{"formula": "NaLi2Rh3Se6 (sodium lithium rhodium selenide)", "sg": "#148", "xc": "HSE06", "average electron effective mass [m0]": 0.31}
{"formula": "Ga2SeS", "sg": "R3m", "case": "+2% biaxial strain in the (0001) plane, other dimensions held", "xc": "r2SCAN+D3(BJ)", "average electron effective mass [m0]": 0.18}
{"formula": "C2H8NO2P", "sg": "#14", "xc": "HISS", "average electron effective mass [m0]": 0.87}
{"formula": "Ga6P4SbAs", "sg": "C222", "xc": "HLE16", "average electron effective mass [m0]": 0.10}
{"formula": "Cr2Br7Cl", "sg": "#8", "xc": "r²SCAN", "remark": "doubtful", "average electron effective mass [m0]": 1.87}
{"formula": "C20H18", "sg": "#5", "case": "(001) in-plane biaxial strain of +1.2%", "xc": "r2SCAN+rVV10", "average electron effective mass [m0]": 3.24}
{"formula": "B4SbAsP2", "sg": "Pm", "case": "+3% shear strain between [010] and [001]", "xc": "GLLB-SC", "average electron effective mass [m0]": 0.31}
{"formula": "TaS2H", "sg": "#160", "xc": "rVV10", "remark": "doubtful", "average electron effective mass [m0]": 0.69}
{"formula": "ZnTe (zinc telluride)", "case": "shear strain of +3.6% between the [110] and [001] directions", "expt.": "unstrained ZnTe (F-43m): electron mass 0.12 m_e (weighted average over directions)", "xc": "r²SCAN", "average electron effective mass [m0]": 0.11}
{"formula": "K2LiMnH6", "sg": "P-3m1", "xc": "HSE06", "average electron effective mass [m0]": 0.97}
{"formula": "Na3Ag3As2 (sodium silver arsenide)", "sg": "#166", "xc": "r²SCAN", "average electron effective mass [m0]": 0.20}
{"formula": "C2Cl4N3P", "sg": "#63", "case": "at 1.5 GPa", "xc": "r2SCAN+D3(BJ)", "remark": "doubtful", "average electron effective mass [m0]": 3.25}
{"formula": "HgN3 (mercury nitride)", "sg": "#14", "case": "at 1 GPa", "xc": "optB88-vdW", "average electron effective mass [m0]": 1.64}
{"formula": "Ba-Li-Bi compound BaLiBi", "sg": "#194", "case": "shear strain of +1.8% between the [0001] and [1-100] directions", "xc": "GLLB-SC", "remark": "doubtful", "average electron effective mass [m0]": 0.35}
{"formula": "CH7N7O4", "sg": "#7", "xc": "HSE06+D3(BJ)", "average electron effective mass [m0]": 5.98}
{"formula": "W3S2Se2Te2", "sg": "#156", "case": "at 0.5 GPa", "xc": "TASK", "average electron effective mass [m0]": 0.63}